* AlB2-type lutetium diboride: r²SCAN enthalpy of formation -0.77 eV per atom
* ordered Mg0.2Zn0.8O in P3m1: r²SCAN enthalpy of formation -1.89 eV per atom
* thulium disulfide in P4/nmm: r2SCAN+rVV10 enthalpy of formation -1.96 eV per atom
* InGa2Se4 in Cc: r²SCAN enthalpy of formation -0.67 eV per atom
* Ca9Mg2Si2Te7 in I4/mmm: HSE enthalpy of formation -1.40 eV per atom
* TiTa3Al3 in P-6m2: r²SCAN enthalpy of formation -0.29 eV per atom
* Bi3NbO7 in P-1: HSE enthalpy of formation -1.68 eV per atom
* TiPdSn in P6_3mc: r²SCAN enthalpy of formation -0.61 eV per atom
* PdPtS2 in I4_122: HSE enthalpy of formation -0.59 eV per atom
* Ga3N2O2F11 in P2_1/c: r2SCAN+rVV10 enthalpy of formation -2.11 eV per atom
* BiMnAlO5 in Pbam: r2SCAN+U enthalpy of formation -2.20 eV per atom
* V5Ge3 in I4/mcm: GGA-PBEsol enthalpy of formation -0.44 eV per atom [measured: formation enthalpy -331.8 kJ/mol (tetragonal, 298 K)]